Computed values

formula & space group & method & result \\
\hline
LiSrB9O15 & R3c, rhombohedral & r2SCAN shifted to the HSE06 gap & long-wavelength refractive index 1.54; ε_∞ 2.36; n at 589 nm 1.55; birefringence in the long-wavelength limit 0.016; birefringence Δn at 589 nm 0.016; V-number 85 \\
PbLa2F8 & C2/m & r2SCAN shifted to the HSE06 gap + spin-orbit coupling & long-wavelength refractive index 1.70; ε_∞ 2.90; n at 589 nm 1.72; birefringence in the long-wavelength limit 0.032; birefringence Δn at 589 nm 0.032; V-number 54 \\
Rb2LiTlTe2 & Ibam, orthorhombic & r2SCAN+rVV10 shifted to the HSE06 gap & long-wavelength refractive index 2.45; ε_∞ 5.98; n at 589 nm 2.88; birefringence in the long-wavelength limit 0.186; birefringence Δn at 589 nm 0.339; photon energy hν at the 1 per micron onset of direct absorption 2.19 eV \\
C11H9N3 & P-1 & r2SCAN+rVV10 shifted to the HSE06 gap & long-wavelength refractive index 1.86; ε_∞ 3.47; n at 589 nm 1.95; birefringence in the long-wavelength limit 0.643; birefringence Δn at 589 nm 0.782; V-number 11 \\